Q: What does r2SCAN+rVV10 shifted to the HSE06 gap give for CsAg₂BrCl₂ (P2₁/m)?
A: The refractive index at 589 nm (along b) is 1.91, the refractive index at 589 nm (at 32° from c) is 1.91 and the refractive index at 589 nm (at 15° from a) is 1.94.